First-principles data

| Crystal | Space group | Theory | Magnetization M [Bohr magnetons per atom] |
|---|---|---|---|
| Fe2WO6 | #58 | r2SCAN+U | 0.00 |